Simulation summary

Au6ZnCu [P4/mmm, #123]
functional: PET-OMat-S (machine-learned potential)
Au3Cu–Au3Zn mixing energy (Pm-3m endmembers as reference): -2.652 meV per atom